Simulation summary

triclinic Gd3CuO6 [P-1]
functional: PBEsol+DMFT
max. long-lived d moment (PM state): 0.008 μ_B
max. instantaneous d moment: 0.811 μ_B